| crystal | space group | method | remark | mixing energy relative to Nb₂O₅ and V₂O₅ in the C2/c structure [meV atom⁻¹] |
|---|---|---|---|---|
| NbVO₅ | P1̄ | HSE06 | doubtful: it includes the strain energy of another functional's geometry | 11.79 |